Simulation summary

crystal, case, method, remark, KIE (k_H/k_D) of the forward reaction at 125 °C, KIE (k_H/k_D) of the forward reaction at 400 °C, hydrogen/deuterium rate ratio of the back reaction at 125 °C, hydrogen/deuterium rate ratio of the back reaction at 400 °C
"threefold-coordinated Si atom bonded to two Si and one O, close to the HfO2/Si(001) interface", "0.6 Å into the Si from interface 2, the lower (001) face of Si against HfO2, total charge 0, reaction: Si-H + HF → Si-F + H2", r2SCAN + harmonic transition-state theory, one path at one site in one model; only H's modes are counted; no tunnelling; not checked against measurements, 2.1, 1.7, 1.6, 1.7